First-principles data

crystal	space group	case	functional	result	experiment
CSZr₂ MAX phase	P6₃/mmc, No. 194	neutral S vacancy defect (v_{S}), pure-element reservoirs, 32-atom supercell	DFT (PBEsol)	formation energy 4.33 eV	-
NbO₄V(100) surface	I4̄m2, No. 119	5.8 Å thin film	DFT (PBEsol)	largest spin moment on one atom 1.479 μB	-
wurtzite BrLi	P6₃mc, No. 186	neutral Br vacancy defect (v_{Br}), supercell of 36 atoms	DFT (PBEsol)	net spin moment of the cell 1 μB; largest spin moment on one atom 0.022 μB	-
HfS₂Se₂Sn	-	substitutional Cl impurity at the S site (Cl_{S}) in a sheet, doped with 12.5% chlorine	DFT-LDA	density of states within about 0.4 eV of the Fermi level 0.112 states/eV per atom	-
BrH₄N phase IV(110) surface	-	11.2 Å thin film	PBE+D3(BJ)	electron affinity 1.83 eV	-
VSnS3Se	P21/m	sheet, 1 layer	DFT-LDA	work function 5.83 eV	-
cotunnite-type CaF₂(001) surface	-	7.0 Å thin film	DFT-LDA	ionization energy 8.43 eV	CaF2 (Fm-3m): ionisation energy 11.96 eV (printed as work function, counted from valence band top)
HfNScZr₂	Cmc2₁, No. 36	-	PET-OMat-S (machine-learned potential)	volume 19.0 Å³ per atom	-